First-principles data

According to BLYP, SrIr<sub>2</sub>Ge<sub>2</sub> [Fmmm, No. 69] has a mean atomic volume of 21 A^3/atom.

At the DFT-PBEsol level, Au5GeSb [P4/mmm] shows a B<sub>0</sub> of 123 GPa.

At the DFT-PBEsol level, KNa<sub>2</sub>VO<sub>4</sub> [I-42m, No. 121] (at 5 GPa) shows a computed minimum direct band gap of 3.875 eV.

At the DFT-HSE06 level, CsRbCd<sub>2</sub>P<sub>2</sub> [P4mm, No. 99] shows a computed bandgap energy of 1.2 eV.

At the DFT-r2SCAN level, Cu<sub>2</sub>ScAlCl<sub>8</sub> [C2, No. 5] shows a mean electronic dielectric constant ε<sub>∞</sub> of 3.152 and a static refractive index n(0) averaged over directions of 1.775.

According to EAM (force field), Ta<sub>8</sub>Al [I4/mmm, No. 139] (ε<sub>biax</sub> = +1% in the (001) plane, all other strains zero) (remark: without LO-TO splitting) has a top zone-centre optical mode of 237 1/cm.

At the vdW-DF3-opt2 level, Zn<sub>2</sub>TiO<sub>4</sub> [Fd-3m, No. 227] shows a computed bandgap energy of 3.3 eV. In the lab, it shows an optical gap of 3.44 eV (cubic inverse spinel, direct Tauc plot, phase assigned within multiphase powder, diffuse reflectance Tauc plot).

At the HLE17 level, SnClI [Pnma, No. 62] shows a computed bandgap energy of 3.1 eV.

At the DFT-PBEsol level, NiSi<sub>2</sub> [Fm-3m, No. 225] (uniaxial [110] strain of +1%) shows a softest optical mode frequency at q = 0 (negative if unstable) of 304.1 1/cm, a total EPC strength λ of 0.271 and an electronic mean free path ℓ at 300 K of 13.40 nm.

At the HSE06+D3(BJ) level, Zr<sub>2</sub>SSe<sub>2</sub>Te [Pm, No. 6] (remark: doubtful: the gap is so narrow that the bands may be crossed or inverted) shows a computed minimum direct band gap of 0.458 eV.

According to r2SCAN+SOC, Y<sub>2</sub>N [R-3m, No. 166] has a N(E) within ~0.2 eV of E<sub>F</sub> of 0.892 states/eV per atom.

According to PET-OMat-S (machine-learned potential), ordered In<sub>0.4</sub>Al<sub>0.6</sub>As [R3m, No. 160] (remark: without LO-TO splitting) has a top zone-centre optical mode of 361 1/cm.